{"formula": "YPSe4", "sg": "P-1, No. 2", "xc": "r2SCAN+rVV10", "average Bader volume of Y [Å^3]": 15.5, "average Bader volume of P [Å^3]": 14.6, "average Bader volume of Se [Å^3]": 32.9}
{"formula": "Ra2PtThO6", "sg": "Fm-3m, No. 225", "xc": "r2SCAN", "average Bader volume of Ra [Å^3]": 25.7, "average Bader volume of Pt [Å^3]": 12.4, "average Bader volume of Th [Å^3]": 16.8, "average Bader volume of O [Å^3]": 13.2}
{"formula": "Mg3ZrAu4", "sg": "P4/mmm, No. 123", "xc": "r2SCAN", "average Bader volume of Mg [Å^3]": 5.7, "average Bader volume of Zr [Å^3]": 14.6, "average Bader volume of Au [Å^3]": 28.2}
{"formula": "Pd3Te8", "sg": "R-3, No. 148", "xc": "r2SCAN+rVV10", "average Bader volume of Pd [Å^3]": 18.6, "average Bader volume of Te [Å^3]": 27.6}
{"formula": "CuBr", "sg": "Fm-3m", "xc": "r2SCAN", "average Bader volume of Cu [Å^3]": 13.2, "average Bader volume of Br [Å^3]": 25.2}
{"formula": "Mg2PdAg", "sg": "P4/mmm, No. 123", "xc": "r2SCAN", "average Bader volume of Mg [Å^3]": 5.9, "average Bader volume of Pd [Å^3]": 28.0, "average Bader volume of Ag [Å^3]": 27.8}
{"formula": "BaCu2ZrSe4", "sg": "I222", "xc": "r2SCAN+rVV10", "average Bader volume of Ba [Å^3]": 28.0, "average Bader volume of Cu [Å^3]": 16.7, "average Bader volume of Zr [Å^3]": 15.3, "average Bader volume of Se [Å^3]": 33.3}
{"formula": "BiAs", "sg": "R3m", "xc": "r2SCAN+rVV10", "average Bader volume of Bi [Å^3]": 27.9, "average Bader volume of As [Å^3]": 27.8}
{"formula": "SrPuN2", "sg": "P63/mmc, No. 194", "xc": "r2SCAN", "average Bader volume of Sr [Å^3]": 17.6, "average Bader volume of Pu [Å^3]": 17.3, "average Bader volume of N [Å^3]": 15.5}
{"formula": "Sc3CoIn3Ge2", "sg": "P-62m", "xc": "r2SCAN", "average Bader volume of Sc [Å^3]": 12.4, "average Bader volume of Co [Å^3]": 17.4, "average Bader volume of In [Å^3]": 21.7, "average Bader volume of Ge [Å^3]": 26.9}
{"formula": "CaAu2Al", "sg": "R-3m, No. 166", "xc": "r2SCAN", "average Bader volume of Ca [Å^3]": 14.3, "average Bader volume of Au [Å^3]": 31.2, "average Bader volume of Al [Å^3]": 10.0}
{"formula": "CuGaZrTe3", "sg": "P21/m, No. 11", "xc": "r2SCAN+rVV10", "average Bader volume of Cu [Å^3]": 14.7, "average Bader volume of Ga [Å^3]": 21.8, "average Bader volume of Zr [Å^3]": 15.1, "average Bader volume of Te [Å^3]": 35.9}
{"formula": "YPd4P2", "sg": "Cmmm, No. 65", "xc": "r2SCAN", "average Bader volume of Y [Å^3]": 14.2, "average Bader volume of Pd [Å^3]": 16.8, "average Bader volume of P [Å^3]": 15.2}
{"formula": "La3Pd2Cu4", "sg": "C2/m, No. 12", "xc": "r2SCAN", "average Bader volume of La [Å^3]": 22.3, "average Bader volume of Pd [Å^3]": 24.6, "average Bader volume of Cu [Å^3]": 18.8}
{"formula": "Zr2Rh5AlB2", "sg": "P4/mbm, No. 127", "xc": "r2SCAN", "average Bader volume of Zr [Å^3]": 12.4, "average Bader volume of Rh [Å^3]": 17.5, "average Bader volume of Al [Å^3]": 6.7, "average Bader volume of B [Å^3]": 7.7}
{"formula": "Ba2SrIn2O6", "sg": "I4/mmm, No. 139", "xc": "r2SCAN", "average Bader volume of Ba [Å^3]": 24.2, "average Bader volume of Sr [Å^3]": 16.2, "average Bader volume of In [Å^3]": 13.0, "average Bader volume of O [Å^3]": 15.3}
{"formula": "Ti5Au2Al", "sg": "I4/mmm, No. 139", "xc": "r2SCAN", "average Bader volume of Ti [Å^3]": 13.6, "average Bader volume of Au [Å^3]": 22.5, "average Bader volume of Al [Å^3]": 21.3}
{"formula": "La7SbS5", "sg": "Cmcm, No. 63", "xc": "r2SCAN+rVV10", "average Bader volume of La [Å^3]": 24.9, "average Bader volume of Sb [Å^3]": 43.5, "average Bader volume of S [Å^3]": 27.9}
{"formula": "Na6GaP3", "sg": "P-1, No. 2", "xc": "r2SCAN", "average Bader volume of Na [Å^3]": 10.6, "average Bader volume of Ga [Å^3]": 20.2, "average Bader volume of P [Å^3]": 47.4}
{"formula": "Na3Cd3RuO8", "sg": "R-3m, No. 166", "xc": "r2SCAN", "average Bader volume of Na [Å^3]": 8.1, "average Bader volume of Cd [Å^3]": 15.3, "average Bader volume of Ru [Å^3]": 9.0, "average Bader volume of O [Å^3]": 14.8}
{"formula": "Sc2Pt3Cu2", "sg": "C2/m, No. 12", "xc": "r2SCAN", "average Bader volume of Sc [Å^3]": 9.8, "average Bader volume of Pt [Å^3]": 21.8, "average Bader volume of Cu [Å^3]": 13.2}
{"formula": "BaCo2Al9", "sg": "P6/mmm", "xc": "r2SCAN", "average Bader volume of Ba [Å^3]": 27.0, "average Bader volume of Co [Å^3]": 34.5, "average Bader volume of Al [Å^3]": 12.9}
{"formula": "Ba2CdTe3", "sg": "Pnma", "xc": "r2SCAN+rVV10", "average Bader volume of Ba [Å^3]": 29.4, "average Bader volume of Cd [Å^3]": 22.7, "average Bader volume of Te [Å^3]": 47.6}
{"formula": "Cu4Si", "sg": "I4/m, No. 87", "xc": "r2SCAN", "average Bader volume of Cu [Å^3]": 11.2, "average Bader volume of Si [Å^3]": 13.2}